First-principles data

r2SCAN run on Zn(OH)2·H2O (space group Cc, #9) finished: magnetic moment = 0.00 μB per atom
r2SCAN run on RbZnAlAs2 (space group I-4m2) finished: magnetic moment = 0.00 μB per atom